{"formula": "non-crystalline InGaZnO4", "case": "Ga atom (bonded to 4 O; 3.49 Å from the defect) at an O vacancy holding one H (charge +1; as H on metal; the missing O was bonded to 1 Ga and 3 Zn; nearest metals Zn at 1.8 Å, Zn at 1.9 Å, Zn at 2.6 Å, Ga at 3.0 Å and In at 3.4 Å)", "xc": "HSE06 on r²SCAN geometries", "remark": "such values missed their lab check; a learned potential made the glass", "quadrupole coupling C_Q of ⁷¹Ga [MHz]": -11.5}